We ran r2SCAN+rVV10 on melt-quenched amorphous (SiO₂)₀.₈₇(P₂O₅)₀.₁₃ (remark: a learned potential made the glass) and found that its minimum thermal conductivity κ_min at 300 K from the Cahill model is 1.0 W/m-K, its Cahill–Pohl κ_min in the high-temperature limit is 1.2 W/m-K, its longitudinal acoustic velocity is 5.44 km/s and its shear-wave velocity VS is 3.35 km/s.